Simulation summary

Crystal  System  Functional  Remark  Result
amorphous 1:2:1 indium-gallium-zinc oxide  O vacancy (charge +1; the missing O was bonded to 2 Ga and 1 Zn; nearest metals Ga at 1.9 Å, Zn at 1.9 Å, Ga at 1.9 Å, Ga at 3.1 Å and Ga at 3.3 Å)  r2SCAN meta-GGA  not checked against measurements; a learned potential made the glass; the structure isn't a minimum in HSE06; this form is never the stable one in HSE06  standard deviation σ of the entire In, Ga and H hyperfine pattern in ESR 41.0 mT; square root of the second central moment of the full EPR spectrum due to In, Ga and H hyperfine interactions without the nucleus contributing most 20.5 mT; spin participation number divided by the number of atoms in the cell (N ≈ 170) 0.066
amorphous In-Ga-Zn oxide (In:Ga:Zn = 3:1:2)  O vacancy (charge +1; the missing O was bonded to 3 In and 1 Ga; nearest metals In at 2.0 Å, In at 2.2 Å, In at 2.3 Å, Ga at 2.9 Å and Zn at 3.2 Å)  LAK on r²SCAN geometries  not checked against measurements; a learned potential made the glass; this form is never the stable one in HSE06  standard deviation σ of the entire In, Ga and H hyperfine pattern in ESR 280.9 mT; square root of the second central moment of the full EPR spectrum due to In, Ga and H hyperfine interactions without the nucleus contributing most 100.9 mT; spin participation number divided by the number of atoms in the cell (N ≈ 170) 0.056
amorphous 2:1:2 indium-gallium-zinc oxide  O vacancy holding one H (charge 0; with one electron trapped on metals)  r2SCAN meta-GGA  not checked against measurements; a learned potential made the glass; such forms are almost never the stable ones; most sites may ionize in a larger cell  standard deviation σ of the entire electron paramagnetic resonance spectrum due to indium, gallium and hydrogen hyperfine splittings, mean of 5 sites 354.3 mT; rms width of the whole ESR spectrum from In, Ga and H hyperfine splittings (smallest of 5 sites) 97.1 mT; standard deviation σ of the entire electron paramagnetic resonance spectrum due to indium, gallium and hydrogen hyperfine splittings, largest of 5 sites 669.9 mT; 1σ spread over 5 sites in the rms width of the full EPR spectrum due to In, Ga and H hyperfine splittings 252.0 mT
amorphous 3:1:1 indium-gallium-zinc oxide  O vacancy (charge +1; the missing O was bonded to 3 In; nearest metals In at 1.9 Å, In at 2.1 Å, In at 2.7 Å, Zn at 3.2 Å and In at 3.6 Å)  HSE06 on r²SCAN geometries  not checked against measurements; a learned potential made the glass; this form is never the stable one in HSE06  standard deviation σ of the entire In, Ga and H hyperfine pattern in ESR 286.3 mT; square root of the second central moment of the full EPR spectrum due to In, Ga and H hyperfine interactions without the nucleus contributing most 168.9 mT; spin participation number divided by the number of atoms in the cell (N ≈ 170) 0.047
amorphous In-Ga-Zn oxide (In:Ga:Zn = 2:3:1)  O vacancy holding one H (charge 0; as H on metal; the missing O was bonded to 2 Ga and 1 Zn; nearest metals Zn at 2.1 Å, In at 2.1 Å, In at 2.5 Å, Ga at 3.2 Å and Ga at 3.6 Å)  r2SCAN meta-GGA  not checked against measurements; a learned potential made the glass; this form is never the stable one in HSE06  standard deviation σ of the entire In, Ga and H hyperfine pattern in ESR 589.2 mT; square root of the second central moment of the full EPR spectrum due to In, Ga and H hyperfine interactions without the nucleus contributing most 15.1 mT; spin participation number divided by the number of atoms in the cell (N ≈ 170) 0.029
amorphous In-Ga-Zn oxide (In:Ga:Zn = 1:3:2)  O vacancy holding one H (charge 0; as H on metal; the missing O was bonded to 2 Ga and 1 Zn; nearest metals Ga at 1.8 Å, Ga at 1.9 Å, Zn at 2.6 Å, Ga at 3.5 Å and Zn at 3.6 Å)  HSE06 on r²SCAN geometries  not checked against measurements; a learned potential made the glass; this form is never the stable one in HSE06  standard deviation σ of the entire In, Ga and H hyperfine pattern in ESR 50.6 mT; square root of the second central moment of the full EPR spectrum due to In, Ga and H hyperfine interactions without the nucleus contributing most 35.7 mT; spin participation number divided by the number of atoms in the cell (N ≈ 170) 0.045
amorphous 10:1:1 indium-gallium-zinc oxide  O vacancy holding one H (charge 0; as H on metal; the missing O was bonded to 4 In; nearest metals In at 1.9 Å, In at 2.3 Å, Zn at 2.6 Å, In at 2.8 Å and In at 2.9 Å)  HSE06 on r²SCAN geometries  not checked against measurements; a learned potential made the glass; it may ionize in a larger cell; this form is never the stable one in HSE06  standard deviation σ of the entire In, Ga and H hyperfine pattern in ESR 338.5 mT; square root of the second central moment of the full EPR spectrum due to In, Ga and H hyperfine interactions without the nucleus contributing most 152.0 mT; spin participation number divided by the number of atoms in the cell (N ≈ 180) 0.044
amorphous 5:1:6 indium-gallium-zinc oxide  O vacancy (charge +1; the missing O was bonded to 2 In and 2 Zn; nearest metals In at 2.0 Å, Zn at 2.1 Å, In at 2.2 Å, Zn at 2.6 Å and Ga at 3.6 Å)  r2SCAN meta-GGA  not checked against measurements; a learned potential made the glass; this form is never the stable one in HSE06  standard deviation σ of the entire In, Ga and H hyperfine pattern in ESR 406.0 mT; square root of the second central moment of the full EPR spectrum due to In, Ga and H hyperfine interactions without the nucleus contributing most 28.8 mT; spin participation number divided by the number of atoms in the cell (N ≈ 160) 0.038
amorphous In-Zn-O with In:Zn = 1:1  O vacancy (charge +1; the missing O was bonded to 1 In and 2 Zn; nearest metals Zn at 1.7 Å, Zn at 1.9 Å, In at 2.1 Å, Zn at 3.4 Å and Zn at 3.5 Å)  r2SCAN meta-GGA  not checked against measurements; a learned potential made the glass; this form is never the stable one in HSE06  standard deviation σ of the entire In, Ga and H hyperfine pattern in ESR 31.0 mT; square root of the second central moment of the full EPR spectrum due to In, Ga and H hyperfine interactions without the nucleus contributing most 4.8 mT; spin participation number divided by the number of atoms in the cell (N ≈ 160) 0.086
amorphous In-Ga-O with In:Ga = 1:2  O vacancy (charge +1; the missing O was bonded to 1 In and 2 Ga; nearest metals Ga at 1.5 Å, Ga at 2.1 Å, In at 2.2 Å, Ga at 3.4 Å and Ga at 3.4 Å)  LAK on r²SCAN geometries  not checked against measurements; a learned potential made the glass; this form is never the stable one in HSE06  standard deviation σ of the entire In, Ga and H hyperfine pattern in ESR 170.7 mT; square root of the second central moment of the full EPR spectrum due to In, Ga and H hyperfine interactions without the nucleus contributing most 31.8 mT; spin participation number divided by the number of atoms in the cell (N ≈ 180) 0.048
amorphous In-Zn-O with In:Zn = 1:3  O vacancy (charge +1; the missing O was bonded to 2 In and 2 Zn; nearest metals In at 1.8 Å, In at 2.3 Å, Zn at 2.5 Å, Zn at 2.9 Å and Zn at 2.9 Å)  HSE06 on r²SCAN geometries  not checked against measurements; a learned potential made the glass; it may ionize in a larger cell; this form is never the stable one in HSE06  standard deviation σ of the entire In, Ga and H hyperfine pattern in ESR 287.7 mT; square root of the second central moment of the full EPR spectrum due to In, Ga and H hyperfine interactions without the nucleus contributing most 51.7 mT; spin participation number divided by the number of atoms in the cell (N ≈ 150) 0.044
amorphous Ga-Zn-O with Ga:Zn = 1:1  interstitial H (charge 0; as H on metal; nearest metals Zn at 1.7 Å, Zn at 2.4 Å, Ga at 2.6 Å, Zn at 2.9 Å and Ga at 3.0 Å)  r2SCAN meta-GGA  not checked against measurements; a learned potential made the glass; this form is never the stable one in HSE06  standard deviation σ of the entire In, Ga and H hyperfine pattern in ESR 16.3 mT; square root of the second central moment of the full EPR spectrum due to In, Ga and H hyperfine interactions without the nucleus contributing most 1.2 mT; spin participation number divided by the number of atoms in the cell (N ≈ 160) 0.037
amorphous In-Zn-O with In:Zn = 1:5  O vacancy (charge +1; the missing O was bonded to 4 Zn; nearest metals Zn at 1.8 Å, Zn at 2.1 Å, Zn at 2.3 Å, Zn at 2.6 Å and Zn at 3.6 Å)  HSE06 on r²SCAN geometries  not checked against measurements; a learned potential made the glass; it may ionize in a larger cell; this form is never the stable one in HSE06  standard deviation σ of the entire In, Ga and H hyperfine pattern in ESR 5.9 mT; square root of the second central moment of the full EPR spectrum due to In, Ga and H hyperfine interactions without the nucleus contributing most 3.7 mT; spin participation number divided by the number of atoms in the cell (N ≈ 150) 0.075
amorphous In-Ga-Zn oxide (In:Ga:Zn = 2:1:1)  O vacancy holding two H (charge +1; as two H on metals; the missing O was bonded to 1 In, 1 Ga and 1 Zn; nearest metals Zn at 1.7 Å, Ga at 2.0 Å, In at 2.3 Å, Ga at 2.8 Å and Zn at 3.6 Å)  r2SCAN meta-GGA  not checked against measurements; a learned potential made the glass; the structure isn't a minimum in HSE06; this form is never the stable one in HSE06  standard deviation σ of the entire In, Ga and H hyperfine pattern in ESR 17.3 mT; square root of the second central moment of the full EPR spectrum due to In, Ga and H hyperfine interactions without the nucleus contributing most 12.9 mT; spin participation number divided by the number of atoms in the cell (N ≈ 170) 0.056
amorphous 1:1:2 indium-gallium-zinc oxide  O vacancy holding one H (charge 0; as H on metal; the missing O was bonded to 1 In and 3 Zn; nearest metals Zn at 1.7 Å, In at 1.9 Å, Zn at 2.1 Å, Zn at 2.6 Å and Zn at 3.5 Å)  LAK on r²SCAN geometries  not checked against measurements; a learned potential made the glass; it may ionize in a larger cell; this form is never the stable one in HSE06  standard deviation σ of the entire In, Ga and H hyperfine pattern in ESR 640.2 mT; square root of the second central moment of the full EPR spectrum due to In, Ga and H hyperfine interactions without the nucleus contributing most 17.6 mT; spin participation number divided by the number of atoms in the cell (N ≈ 160) 0.035
InGaZnO4 (amorphous, low density, 4.75 g/cm³)  O vacancy holding one H (charge 0; as H on metal; the missing O was bonded to 1 Ga and 3 Zn; nearest metals Ga at 1.6 Å, Zn at 1.8 Å, Zn at 2.2 Å, Zn at 3.7 Å and Zn at 3.8 Å)  HSE06 on r²SCAN geometries  not checked against measurements; a learned potential made the glass; this form is never the stable one in HSE06  standard deviation σ of the entire In, Ga and H hyperfine pattern in ESR 74.8 mT; square root of the second central moment of the full EPR spectrum due to In, Ga and H hyperfine interactions without the nucleus contributing most 22.2 mT; spin participation number divided by the number of atoms in the cell (N ≈ 170) 0.033
amorphous 1:4:1 indium-gallium-zinc oxide  interstitial H (charge 0; as H on metal; nearest metals Zn at 2.0 Å, Ga at 2.1 Å, Ga at 2.6 Å, Ga at 2.9 Å and Ga at 3.2 Å)  HSE06 on r²SCAN geometries  not checked against measurements; a learned potential made the glass; this form is never the stable one in HSE06  standard deviation σ of the entire In, Ga and H hyperfine pattern in ESR 21.3 mT; square root of the second central moment of the full EPR spectrum due to In, Ga and H hyperfine interactions without the nucleus contributing most 4.3 mT; spin participation number divided by the number of atoms in the cell (N ≈ 170) 0.022
amorphous 5:1:3 indium-gallium-zinc oxide  O vacancy (charge +1)  HSE06 on r²SCAN geometries  not checked against measurements; a learned potential made the glass; such forms are almost never the stable ones; most sites may ionize in a larger cell; some sites aren't minima in HSE06; some sites ionize in HSE06  standard deviation σ of the entire electron paramagnetic resonance spectrum due to indium, gallium and hydrogen hyperfine splittings, mean of 15 sites 182.0 mT; rms width of the whole ESR spectrum from In, Ga and H hyperfine splittings (smallest of 15 sites) 22.6 mT; standard deviation σ of the entire electron paramagnetic resonance spectrum due to indium, gallium and hydrogen hyperfine splittings, largest of 15 sites 455.2 mT; 1σ spread over 15 sites in the rms width of the full EPR spectrum due to In, Ga and H hyperfine splittings 137.9 mT
amorphous Ga-Zn-O with Ga:Zn = 1:5  O vacancy (charge +1; the missing O was bonded to 2 Ga and 1 Zn; nearest metals Ga at 1.6 Å, Zn at 2.0 Å, Ga at 2.9 Å, Zn at 3.0 Å and Ga at 3.4 Å)  LAK on r²SCAN geometries  not checked against measurements; a learned potential made the glass; this form is never the stable one in HSE06  standard deviation σ of the entire In, Ga and H hyperfine pattern in ESR 79.3 mT; square root of the second central moment of the full EPR spectrum due to In, Ga and H hyperfine interactions without the nucleus contributing most 0.6 mT; spin participation number divided by the number of atoms in the cell (N ≈ 150) 0.046
amorphous Ga-Zn-O with Ga:Zn = 2:1  O vacancy (charge +1; the missing O was bonded to 1 Ga and 2 Zn; nearest metals Zn at 1.5 Å, Ga at 2.0 Å, Zn at 2.8 Å, Ga at 3.0 Å and Zn at 3.1 Å)  HSE06 on r²SCAN geometries  not checked against measurements; a learned potential made the glass; this form is never the stable one in HSE06  standard deviation σ of the entire In, Ga and H hyperfine pattern in ESR 28.6 mT; square root of the second central moment of the full EPR spectrum due to In, Ga and H hyperfine interactions without the nucleus contributing most 1.8 mT; spin participation number divided by the number of atoms in the cell (N ≈ 170) 0.042
amorphous In-Ga oxide (In:Ga = 1:5)  interstitial H (charge 0; with a neutral H atom or a hole on O)  r2SCAN meta-GGA  not checked against measurements; a learned potential made the glass; such forms are almost never the stable ones; most sites aren't minima in HSE06  standard deviation σ of the entire electron paramagnetic resonance spectrum due to indium, gallium and hydrogen hyperfine splittings, mean of 5 sites 23.1 mT; rms width of the whole ESR spectrum from In, Ga and H hyperfine splittings (smallest of 5 sites) 21.2 mT; standard deviation σ of the entire electron paramagnetic resonance spectrum due to indium, gallium and hydrogen hyperfine splittings, largest of 5 sites 24.7 mT; 1σ spread over 5 sites in the rms width of the full EPR spectrum due to In, Ga and H hyperfine splittings 1.4 mT
amorphous In-Ga-Zn oxide (In:Ga:Zn = 4:2:3)  O vacancy (charge +1; the missing O was bonded to 1 In, 1 Ga and 1 Zn; nearest metals Ga at 1.7 Å, Zn at 1.9 Å, In at 2.1 Å, In at 3.2 Å and Ga at 3.3 Å)  HSE06 on r²SCAN geometries  not checked against measurements; a learned potential made the glass; this form is never the stable one in HSE06  standard deviation σ of the entire In, Ga and H hyperfine pattern in ESR 90.3 mT; square root of the second central moment of the full EPR spectrum due to In, Ga and H hyperfine interactions without the nucleus contributing most 10.7 mT; spin participation number divided by the number of atoms in the cell (N ≈ 170) 0.035
amorphous 1:3:6 indium-gallium-zinc oxide  interstitial H (charge 0; as H on metal; nearest metals Zn at 1.8 Å, Zn at 2.4 Å, Ga at 2.7 Å, Ga at 2.8 Å and In at 3.3 Å)  HSE06 on r²SCAN geometries  not checked against measurements; a learned potential made the glass; the structure isn't a minimum in HSE06; this form is never the stable one in HSE06  standard deviation σ of the entire In, Ga and H hyperfine pattern in ESR 19.6 mT; square root of the second central moment of the full EPR spectrum due to In, Ga and H hyperfine interactions without the nucleus contributing most 1.5 mT; spin participation number divided by the number of atoms in the cell (N ≈ 150) 0.027
amorphous Ga-Zn-O with Ga:Zn = 1:2  O vacancy (charge +1; the missing O was bonded to 4 Zn; nearest metals Zn at 1.8 Å, Zn at 2.2 Å, Zn at 2.2 Å, Zn at 2.5 Å and Zn at 3.3 Å)  LAK on r²SCAN geometries  not checked against measurements; a learned potential made the glass; it may ionize in a larger cell; this form is never the stable one in HSE06  standard deviation σ of the entire In, Ga and H hyperfine pattern in ESR 4.5 mT; square root of the second central moment of the full EPR spectrum due to In, Ga and H hyperfine interactions without the nucleus contributing most 2.6 mT; spin participation number divided by the number of atoms in the cell (N ≈ 160) 0.097